Calculated properties

Al2Ga3Sb5 (C2, no. 5); MACE-MPA-0 (machine-learned potential); atomic volume 29.8 Å³ per atom
HgS (P63mc, no. 186), under uniaxial strain of +2% in the [11-20] direction; PW91; calculated band gap 0.00 eV [experiment: unstrained HgS (P3121): band gap = 2.1 eV (red form)]
Zn4LaLiGe4 (P4mm, no. 99); r2SCAN (remark: doubtful: it includes the strain energy of another functional's geometry); E_f -0.29 eV atom⁻¹
GaAgSSe (C2, no. 5), ordered C2 structure; PET-OMAD-S (machine-learned potential); B0 61 GPa
CuInO (Pma2, no. 28); SevenNet-0 (machine-learned potential); atomic volume 17.4 Å³ per atom
MoSSe, two-dimensional structure; HSEsol (remark: doubtful); ionization potential 5.79 eV
CaSrSn2O6 (Amm2); r²SCAN+D3(BJ) (remark: doubtful: it includes the strain energy of another functional's geometry); E_f -2.49 eV atom⁻¹
Sn5Ge3Si2 (Cm, no. 8), under biaxial strain of -0.5% in the (001) plane; PET-OMat-S (machine-learned potential); energy difference ΔE with respect to the unstrained lattice 0.409 meV/atom; mean in-plane normal stress in the tension-positive convention -0.459 GPa